[r2SCAN+rVV10] clean AlN(000-1)-2×2 with Al adatoms, reaction B(C2H5)3(g) → B(C2H5)2* + C2H5* (dissociative adsorption; B(C2H5)2 goes to the N rest atom and C2H5 to the Al adatom) at an adatom and the nearest rest atom (bare Al and bare N), 1.00 nm² cell: QTAIM (Bader) charge of the reacting N atom at the transition state = -2.43 e, QTAIM (Bader) charge of the reacting Al atom at the transition state = 2.38 e, QTAIM (Bader) charge of the reacting B atom at the transition state = 1.91 e, QTAIM (Bader) charge of the reacting C atom at the transition state = -0.70 e
[r²SCAN] rs-Al0.67Sc0.33N with 4.17 cation% Mg and 4.17 cation% Ti, cell and ions relaxed to zero stress, single Al28Sc16Ti2Mg2N48 SQS cell (remark: not checked against measurements): lattice parameter a = 4.237 angstrom